DFT results

Crystal; Symmetry; Functional; Calculated widest gap near the Fermi level [eV]; Calculated gap between filled and empty levels [eV]
ordered InP₀.₂As₀.₄Sb₀.₄; No. 44; HSE06; 0.341; 0.341